Calculated properties

Calculations on a surface Hf atom (bonded to 4 O, 2 F and H; 1.1 Å below the adsorbate-free surface's top heavy atom) beside intact adsorbed B2H6 on fluorinated (001) surface of monoclinic HfO2 with a bridging F coverage of 7.6 nm⁻² (θ = 0.95 nm⁻²) with PBEsol ΔSCF on r2SCAN+rVV10 geometries (remark: its lab check passed, but had no case like this; one of several forms of this termination; the surface is metastable, as it has a lower form; at best metastable, as a reacted form is lower; less sure for a transition metal in a compound) yield a core-level Hf 4f7/2 binding-energy shift (relative to the substrate's own line) of 0.16 eV.